VN [P-6m2], Mg on V's site, rich limits set by the pure elements or spontaneous vacancies, ignoring other compounds / RPBE on r²SCAN geometries (remark: not checked against measurements; a structure wasn't relaxed in its final electronic state) / solution energy of Mg under V-rich conditions, relative to bulk Mg 2.98 eV / solution energy of Mg under N-rich conditions, relative to bulk Mg 1.03 eV
Ti [P6$_{3}$/mmc], interstitial Cr diffusion / r2SCAN meta-GGA (remark: not checked against measurements; a lower path may be missing) / formation energy of the highest transition state for Cr migration, referenced to bulk Cr 2.41 eV
the second intermediate in the aqueous cleavage of the Si-O bond of SiF-O at a corner of the prism Si6O9, on the edge between its two triangles, whose other corners bear H (a cluster model of SiO2) by water (helped by H3PO4), 3 further explicit waters, etchant at 1 mol/L, associative path; at this point: adduct / B3LYP-D4/C-PCM / Si-O bond distance (bond to the leaving group) 1.687 Å
interstitial C at the Si-terminated CoSi$_{2}$(111)/Si-terminated 3C-SiC(111) coincidence interface, most stable interstitial site, one solute atom per 1.10 nm², matched at 9:13 surface cells, rotated by 13.9°, SiC strained by 1.5% and 1.5% / r2SCAN meta-GGA (remark: not checked against measurements; an idealized interface, with no sites tried inside the SiC; it's nearly two separate defects in one place) / segregation energy from its most stable form, which pushes one Co off its site into an interstice, in bulk CoSi2 (negative if bound) -2.00 eV
oxygen at an interstitial site near the junction of monoclinic-phase ZrO$_{2}$(001) and amorphous SiO$_{2}$, 4.1 Å into the amorphous SiO2 from interface 1, bonded to 2 Si at charge 0, bonded to 2 Si at charge -2 / TASK (remark: one site in one model; a metastable level in HSE06; includes a wider rearrangement of the stack; the defect moves or rebonds away from this site; not converged with the cell's size; its depth differs with its charge; the same calculation in HSE06 missed its lab check) / ε(-1/-2) − E$_{VBM}$ (monoclinic ZrO$_{2}$) 1.78 eV
vacant N site near the interface of Si$_{3}$N$_{4}$ on both polar faces of GaN, 1.8 Å into the amorphous Si3N4 from interface 2, the N face, (000-1), of GaN against Si3N4, at a site bonded to 3 Si, Fermi level at the VBM of GaN, against N2 molecules / HISS (remark: one site in one model; not checked against measurements) / E$_{form}$(q = +3) -2.71 eV / E$_{form}$(q = +2) -1.39 eV / E$_{form}$(q = +1) 0.73 eV / E$_{form}$(q = 0) 4.15 eV / E$_{form}$(q = -1) 5.99 eV
ordered Hf$_{0.5}$Zr$_{0.5}$O$_{2}$ [Pc], vacancy–H complex ($\mathrm{v_{O}}$–$\mathrm{H_{i}}$), on the O site with 1 Hf + 2 Zr neighbours at a mean 2.11 Å, net spin 0 μB at charge -1 and 1 μB at charge -2, in a metastable form at charge -1 / r2SCAN meta-GGA (remark: from an extrapolated curve; such barriers missed their lab check, and real ones can be far lower) / Marcus activation energy for electron capture by the defect in charge state -1 0.11 eV
Ge-site-doped SiGe (F-43m) with 3.7×10²⁰ S atoms per cm³ (1.56% of that sublattice), ordered alloy, periodic array of neutral dopants, at the undoped r2SCAN lattice, site symmetry -43m, no spin-orbit coupling / r2SCAN meta-GGA (remark: not checked against measurements; another form is close in energy, and other methods may prefer it; its carriers are neither clearly free nor bound) / conduction band energy at the L point with respect to the CBM in the pristine host 0.421 eV